{"compound": "Al_5 cluster on β-Si3N4(10-10) with 4.5 NH2 and 4.5 NH groups per nm²", "system": "energetically best mounded or standing shape", "method": "r²SCAN+rVV10", "shortest Al-Al distance in the cluster [Å]": 2.51, "shortest distance to a surface N atom [Å]": 2.00, "net spin magnetisation of the cluster by Hirshfeld partitioning [Bohr magnetons]": 1.0, "E_adh, frozen free-cluster reference (positive = bound) [eV]": 3.33}